Relaxed structures from a DFT study of AlCl3 adsorbed on Al-terminated γ-TiAl(110) precovered with 3.7 CH3CH(CH3)O per nm²

They can include metastable forms and reference structures, such as a clean host or a free molecule. Learned potentials proposed many of the starting structures, and made any amorphous part.

A slab (Al48C15H35O5Ti36), relaxed in rev-vdW-DF2 with the first 48 atoms held:
139
Lattice="12.1905 0 0 -4.0635 11.2331 0 0 0 30" pbc="T T F"
Al 0 1.404 6
Al 4.064 1.404 6
Al 8.127 1.404 6
Al 0 4.212 6
Al 4.064 4.212 6
Al 8.127 4.212 6
Al 0 7.021 6
Al 4.064 7.021 6
Al 8.127 7.021 6
Al 0 9.829 6
Al 4.064 9.829 6
Al 8.127 9.829 6
Ti 2.032 0 7.404
Ti 6.095 0 7.404
Ti 10.159 0 7.404
Ti 2.032 2.808 7.404
Ti 6.095 2.808 7.404
Ti 10.159 2.808 7.404
Ti -2.032 5.617 7.404
Ti 2.032 5.617 7.404
Ti 6.095 5.617 7.404
Ti -2.032 8.425 7.404
Ti 2.032 8.425 7.404
Ti 6.095 8.425 7.404
Al 0 1.404 8.808
Al 4.064 1.404 8.808
Al 8.127 1.404 8.808
Al 0 4.212 8.808
Al 4.064 4.212 8.808
Al 8.127 4.212 8.808
Al 0 7.021 8.808
Al 4.064 7.021 8.808
Al 8.127 7.021 8.808
Al 0 9.829 8.808
Al 4.064 9.829 8.808
Al 8.127 9.829 8.808
Ti 2.032 0 10.212
Ti 6.095 0 10.212
Ti 10.159 0 10.212
Ti 2.032 2.808 10.212
Ti 6.095 2.808 10.212
Ti 10.159 2.808 10.212
Ti -2.032 5.617 10.212
Ti 2.032 5.617 10.212
Ti 6.095 5.617 10.212
Ti -2.032 8.425 10.212
Ti 2.032 8.425 10.212
Ti 6.095 8.425 10.212
Al 0.001 1.416 11.607
Al 4.047 1.383 11.639
Al 8.137 1.392 11.623
Al 0.001 4.234 11.615
Al 4.061 4.207 11.61
Al 8.123 4.208 11.603
Al -0.001 7.033 11.649
Al 4.076 7.028 11.624
Al 8.118 7.004 11.606
Al 4.077 9.835 11.637
Al 8.123 9.832 11.618
Al -0.009 9.826 11.659
Ti 6.086 2.794 12.912
Ti 1.99 2.812 12.971
Ti 10.192 2.812 12.966
Ti 2.078 5.623 12.99
Ti 6.089 5.617 13.042
Ti 10.113 5.62 12.974
Ti -2.106 8.435 13.009
Ti 2.075 8.428 13.01
Ti 6.147 8.434 13.039
Ti 6.142 11.223 13.036
Ti -2.083 11.228 13.053
Ti 2.026 11.218 13.068
Al -0.009 1.446 14.342
Al 4.066 7.025 14.349
Al 8.142 6.991 14.33
Al 8.127 1.355 14.403
Al 0.037 4.189 14.398
Al 4.12 4.226 14.421
Al 8.11 4.226 14.395
Al 4.124 9.82 14.36
Al -0.112 9.871 14.447
Al 4.098 1.398 14.45
Al -0.017 7.011 14.602
Al 8.21 9.831 14.679
O 3.904 2.83 15.734
O 8.048 2.783 15.65
O 0.328 8.506 15.719
O -0.265 5.526 15.759
H 10.085 4.797 16.318
H 2.16 9.264 16.284
H 1.99 3.317 16.356
O 8.074 9.799 16.432
H 2.151 6.762 16.632
H 6.009 9.809 16.628
H -2.112 7.283 16.723
H 2.346 0.877 16.805
C 2.933 2.975 16.827
C -1.248 5.281 16.825
C 1.313 8.757 16.788
C 7.997 2.762 17.109
H 7.671 0.611 17.206
H 6.179 1.593 17.191
H 6.354 4.16 17.223
H -0.359 3.362 17.33
H 7.955 4.936 17.258
H 3.657 4.981 17.261
C 6.929 9.817 17.259
H 0.407 10.648 17.3
H 10.961 0.743 17.417
C 1.831 7.473 17.408
C 2.696 1.645 17.514
H 9.044 2.679 17.459
C -1.73 6.568 17.468
H 6.877 7.664 17.491
C 7.212 1.544 17.57
C 7.382 4.061 17.602
C 3.438 4.038 17.788
C -0.64 4.307 17.822
C 0.691 9.707 17.793
H 3.615 1.294 18.008
H 1.082 6.983 18.045
H -0.937 7.06 18.046
H 2.708 7.712 18.031
C 6.908 8.562 18.129
C 6.918 11.101 18.087
H 9.636 6.336 18.161
H 1.918 1.761 18.286
H 4.356 3.7 18.293
H 0.258 4.739 18.29
H -0.21 9.273 18.251
H -1.367 4.075 18.616
H 2.677 4.247 18.556
H 1.417 9.944 18.587
H 7.188 1.504 18.67
H 7.359 4.081 18.703
H 6.035 11.145 18.746
H 7.827 11.16 18.707
H 6.026 8.548 18.79
H 7.817 8.517 18.751
